DFT results

## hydroxylated (101) face of α-cristobalite SiO2 with 4.9 OH nm⁻² present as single silanols, band of the bend of OH bonded to Si (mixed with the Si-O stretch of OH bonded to Si; motion of the slab's own bonds; the lower in wavenumber of 2 such; one mode per cell) at the reacting site after the step O-Ru(C5H5)* + H2O → O-Ru(OH)* + CpH (earlier: RuCp2 binds at O-H and loses Cp as CpH), 1.6 nm² cell
r2SCAN+rVV10 results
remark: not checked against measurements; the product may have lower forms
absolute IR intensity A per cell (E-field perpendicular to the surface): 84 km/mol